With r²SCAN+rVV10, we obtain for LiYCu2Sb2 [P-3m1] an average volume per atom of 19.3 Å3/atom. Calculations on Sr2CuO3 [Immm] (element: Sr) with harmonic phonons (r²SCAN+U, with PBEsol+U's Born charges) yield a lowest optical phonon frequency at Γ from r2SCAN+U (negative if imaginary) of 119 cm⁻¹, a highest Γ-point phonon frequency without LO-TO splitting (r2SCAN+U) of 535 cm⁻¹, a min ω_ph(q) over cell-doubling q (r2SCAN+U, < 0 if imaginary) of 66 cm⁻¹, a lowest phonon frequency ω_min in r2SCAN+U (negative if imaginary, otherwise set to 0) of 0 cm⁻¹, a maximum phonon frequency (r2SCAN+U) of 579 cm⁻¹ and a ⟨ω_ph⟩ (r2SCAN+U) of 264 cm⁻¹. With r²SCAN, we obtain for Rb3SmF6 [P2_1/c] (remark: 4f moments left out) a net spin moment of 0.00 Bohr magnetons per atom. Calculations on Zr3C2Sb [P6_3/mmc] with r²SCAN yield a net spin moment of 0.00 Bohr magnetons per atom.